Mg₄P₆Sb₁₂S (I4̄3m); MACE-MPA-0 (machine-learned potential); volume: 32 Å³ per atom
AsNS₂F₆ (C2/m), under an applied pressure of 1.5 GPa; optB88-vdW; volume: 14 Å³ per atom
AuAl (P4/nmm); OFR2; volume: 17 Å³ per atom
RbCsAg4P2 (I-4m2); PBEsol; hole mass (harmonic mean over directions): 0.312 m_e; shear modulus (Hill average): 4.75 GPa; Young's modulus (Hill average): 13.58 GPa; elastic constant C11: 38.77 GPa; elastic constant C12: 14.84 GPa; elastic constant C13: 37.66 GPa
LiAg₂AlF₆ (Fm3̄m); MS0; energy of formation: -2.4 eV per atom
BaIr₂Sb₂ (I4/mmm); r2SCAN; volume: 25 Å³ per atom
Zr₃TaSi₄Te₄ (I4mm); rVV10; volume: 23 Å³ per atom
Pb2ZnI6 (P-31m); rev-vdW-DF2; hole mass (harmonic mean over directions): 0.646 m_e; shear modulus (Hill average): 6.03 GPa; Young's modulus (Hill average): 15.75 GPa; elastic constant C11: 30.34 GPa; elastic constant C12: 11.26 GPa